First-principles data

- reaction [Ti(OH)2(H2O)4]⁺(aq) ⇌ [Ti(OH)3(H2O)3](aq) + H⁺(aq): PBE0-D3(BJ)/SMD//B3LYP-D4 with no outer waters and a literature proton hydration energy (remark: the same calculation in ωB97M-V/SMD missed its lab check; the method's mean absolute error on like measurements is 4.1 log units) pKa at 25 °C 9.9
- wurtzite AlN co-doped with Mg (8.33% of cation sites) and Zr (8.33% of cation sites), (0001) film at 0% biaxial strain, one quasi-random Al40Mg4Zr4N48 cell, single domain: DFT-r2SCAN (remark: not checked against measurements) piezoelectric constant e33 1.86 C/m², piezoelectric constant e31 -0.64 C/m², piezoelectric constant e15 -0.31 C/m², piezoelectric constant e31,f of a clamped film -1.34 C/m²
- gas-phase reaction SnH3(SH) → SnH2 + H2S: ωB97M(2)//PBE0-D3(BJ) (remark: not checked against measurements) reaction enthalpy at 298 K 132.3 kJ/mol
- NH3 adsorbed on the clean anatase TiO2(101) surface, coverage 0.86 per nm², intact: r2SCAN+rVV10 deformation energy of the surface 0.21 eV, deformation energy of the adsorbate 0.00 eV, interaction energy of the deformed adsorbate and surface -1.51 eV, nonlocal dispersion term of the adsorption energy -0.14 eV, zero-point energy change on adsorption 0.12 eV, highest harmonic wavenumber of the adsorbate 3584 cm-1
- Ag at the Σ5 (310)[001] symmetric tilt grain boundary in fcc Cu, 1.24 solute atoms per nm²: RPBE (remark: the same calculation in r2SCAN missed its lab check) segregation energy from its most stable site in bulk Cu (negative if bound) (most stable site) -0.66 eV
- O at the asymmetric 61.9° grain boundary (1 -5 5)/(-7 -1 1) (Σ17) in bcc Mo, lowest arrangement found, 5.64 solute atoms per nm²: DFT-r2SCAN (remark: not checked against measurements; a lower structure may exist) segregation energy from its most stable site in bulk Mo (negative if bound) (mean per solute atom) -2.75 eV
- amorphous multicomponent oxide with In, Ga and Zn cations in a mole ratio of 2:1:1, O atom (neighbours Ga at 1.85 Å (which has 4 O), Ga at 1.97 Å (5 O), In at 2.13 Å (6 O); 2.36 Å from the defect) at an O vacancy holding one H (charge +1; as H on metal; the missing O was bonded to 2 Ga and 1 Zn; nearest metals Ga at 1.9 Å, Zn at 1.9 Å, Ga at 2.4 Å, Ga at 2.4 Å and Ga at 3.4 Å): DFT-r2SCAN (remark: not checked against measurements; a learned potential made the glass; without the cell's charged background, about 0.2 eV higher per unit of positive charge; with the core hole its sign may differ) initial-state O 1s binding-energy shift (relative to its element's mean in the defect-free film) 0.19 eV, initial-state O 1s binding-energy shift (relative to the same atom without the defect) 0.46 eV
- polar orthorhombic (Pca21) ZrO2 with Sb on 6.25% of the cation sites and compensating vacancies on 1.56% of the O sites, stress-free, one quasi-random Zr30Sb2O63 cell: DFT-r2SCAN mean static permittivity (at fixed strain) 26.7, static permittivity along the long axis a (at fixed strain) 23.5, static permittivity along b (at fixed strain) 28.4, static permittivity along the polar axis c (at fixed strain) 28.2